DFT results

When the (010) Sc$_{3}$Co$_{2}$Si$_{4}$ surface in C2/m, monoclinic (7.8 Å thick) is calculated with HSE, the density of states within about 0.2 eV of the Fermi energy is 0.502 states/eV per atom.
We ran r²SCAN on the (001) surface of Mg5Ga2 in C2/c (4.5 Å film) (remark: doubtful) and found that its density of states within about 0.2 eV of the Fermi energy is 0.372 states/eV per atom.